Crystal; Case; Theory; Remark; Reaction energy for filling the oxygen vacancy with ½N₂ (charge state 0 → -1, Fermi level at the CBM, negative if favorable) [eV]; Reaction energy for filling the oxygen vacancy with ½N₂ (charge state +2 → -1, Fermi level at the CBM, negative if favorable) [eV]
substitutional nitrogen impurity (N_O) in an amorphous oxide of Ga and Zn in the atomic ratio 2:1; site mean; HISS; "a learned potential made the glass; not checked against measurements, and a related check on crystals missed"; -1.29; -2.93